At the GGA-PBEsol level, rhombohedral Zr4SiO10 (R-3m, #166) shows a theoretical density of 5.967 g cm⁻³, a mean distance to the closest neighbouring atom of 2.069 angstrom, a cell length a of 3.568 angstrom, a c-axis length of 41.87 angstrom and an average distance from the Si site to its 8 nearest neighbors of 2.021 angstrom.

According to r²SCAN, Al2InGa3N3As3 (P31m) has a theoretical density of 5.255 g cm⁻³, a mean distance to the closest neighbouring atom of 2.103 angstrom, a cell length a of 6.239 angstrom, a c-axis length of 6.044 angstrom and an average distance from the As site to its 4 nearest neighbors of 2.395 angstrom.

According to GGA-PBE, cubic CaNdZnTaO6 (F-43m, #216) has a theoretical density of 6.856 g cm⁻³, a mean distance to the closest neighbouring atom of 2.146 angstrom, a cell length a of 7.991 angstrom and an average distance from the Ca site to its 12 nearest neighbors of 2.825 angstrom.

According to GGA-PBEsol, K2SnF6 (P-3) has a theoretical density of 3.679 g cm⁻³, a mean distance to the closest neighbouring atom of 2.159 angstrom, a cell length a of 5.918 angstrom, a c-axis length of 4.627 angstrom and an average distance from the Sn site to its 6 nearest neighbors of 1.990 angstrom.